Computed values

Ti2WNi [P4/mmm], (110) surface, 4.4 Å film by HSE06 hybrid DFT (remark: doubtful) → density of states within about 0.2 eV of the Fermi level 0.853 states/eV per atom
Hf2PSe2 [R-3m], 2D form, 2 layers by r2SCAN meta-GGA → calculated band gap 0.00 eV
SnLaO(100) slab [P4/nmm], 6.1 Å film by r2SCAN meta-GGA → work function 2.61 eV
Cd5SSe4 [I-4m2] by DFT (PBEsol) (remark: without LO-TO splitting) → highest zone-center phonon frequency 259 cm-1
SrCo2Ga2 [I4/mmm], (100) surface, 4.1 Å film by DFT (PBEsol) → net magnetic moment 0.36 μB/atom
Ga8N3P3Sb2 [P1], point defect Si_N (site 3 of 3), 1 in 6 by r2SCAN meta-GGA → mean distance from the doped site to its 4 nearest neighbours 2.402 Å, change in volume per atom 0.467 %
ScF3 [R-3c], neutral point defect H_i, 32-atom cell, Sc-rich by AM05 (remark: doubtful: it includes the strain energy of another functional's geometry) → formation energy 2.51 eV
TaMo2SeS5 [Cm] by OFR2 → density of states within about 0.4 eV of the Fermi level 0.322 states/eV per atom